Simulation summary

Formula & Symmetry & Theory & Remark & Result \\
\hline
CaLaCrTiO$_{6}$ & No. 7 & r²SCAN+U and HSE06 & signs depend on the cell's orientation & piezoelectric coefficient e31 -0.11 C m⁻²; piezoelectric coefficient e32 0.12 C m⁻²; piezoelectric coefficient e33 0.09 C m⁻²; piezoelectric coefficient e35 0.00 C m⁻² \\
Na$_{3}$BiO$_{3}$ & No. 217 & r2SCAN & signs depend on the cell's orientation & piezoelectric coefficient e14 -0.02 C m⁻² \\